Calculated properties

| Compound | Space group | Case | Method | Result |
|---|---|---|---|---|
| ordered In0.75Ga0.25Te0.125Se0.875 | No. 8 | 2D sheet, 2-layer slab | HSE06+D3 | cleavage energy Ecl 0.18 J/m^2 |
| alpha-trigermanium tetranitride | - | substitutional Cr on the Ge site (site 2 of 2), substitution level 1/12 | optPBE-vdW | net μ_spin per cell 2 Bohr magnetons; largest single-site spin moment (m_max) 1.752 Bohr magnetons |